## low-density amorphous InGaZnO4 (4.75 g/cm³), O atom (bonded to 1 In, 1 Ga and 2 Zn; 3.78 Å from the defect) at an O vacancy holding one H (charge -1; as H on metal; the missing O was bonded to 2 In, 1 Ga and 1 Zn; nearest metals Zn at 2.1 Å, Ga at 2.2 Å, In at 2.6 Å, Ga at 3.2 Å and In at 3.2 Å)
r2SCAN results
remark: not checked against measurements; a learned potential made the glass; it may ionize in a larger cell; metals trap two of the electrons, and in HSE06 such forms are almost never as stable as charge +1; includes a lasting rearrangement of the glass; without the cell's charged background, about 0.2 eV higher per unit of positive charge; with the core hole its sign may differ
initial-state O 1s binding energy relative to the average for oxygen in the defect-free film: 0.01 eV
initial-state O 1s core-level binding energy shift relative to the same atom in the defect-free structure: -0.01 eV